crystal, symmetry, case, theory, remark, surface energy [J/m2]
NbCoP(100) surface, Pnma, d_slab = 12.1 Å, GGA-PBEsol, -, 3.0
WPt2Cu(110) surface, P4/mmm, d_slab = 5.9 Å, SOGGA, doubtful: it includes the strain energy of another functional's geometry, 2.9
stannite copper cadmium germanium sulfide(100) surface, -, d_slab = 5.5 Å, GGA-PBEsol, -, 0.8
BaGeAs(11-20) surface, P-6m2, d_slab = 4.6 Å, DFT-LDA, -, 0.5
Cs2AgCl7(010) surface, I4/mmm, d_slab = 3.8 Å, r²SCAN, -, 0.1
BaCaNi4Ge2(11-20) surface, P-6m2, d_slab = 4.1 Å, HSE12s, doubtful: it includes the strain energy of another functional's geometry, 1.1
V4AuAsN2(11-20) surface, P-6m2, d_slab = 4.5 Å, WC, doubtful: it includes the strain energy of another functional's geometry, 2.1
Sr2CuGe2O7(100) surface, P-421m, d_slab = 12.4 Å, PET-OMat-S (machine-learned potential), -, 0.9
NpAsTe, P4/nmm, "(100) surface, 8.1 Å film", r²SCAN, doubtful: the cell isn't fully relaxed, 0.7
BaAg2Sn2(100) surface, I4/mmm, d_slab = 4.8 Å, MS-B86bl, doubtful: it includes the strain energy of another functional's geometry, 0.6
CdAs2, Pna21, "(110) surface, 9.9 Å film", HISS, doubtful: it includes the strain energy of another functional's geometry, 0.5
CsRbPdSe2(010) surface, Imm2, d_slab = 19.0 Å, HSE, -, 0.4
Y3PtIn5(10-10) surface, P-62m, d_slab = 12.8 Å, r2SCAN+SOC, doubtful: it includes the strain energy of another functional's geometry, 1.0
Nb4V2Mo3(10-10) surface, P-3m1, d_slab = 11.6 Å, HSE, doubtful: it includes the strain energy of another functional's geometry, 2.9
In2Ga3AsSb4(010) surface, Imm2, d_slab = 4.4 Å, GGA-PBEsol, -, 0.4
Sc3TaNb2C6(010) surface, C2/m, d_slab = 4.8 Å, GGA-PBEsol, -, 3.4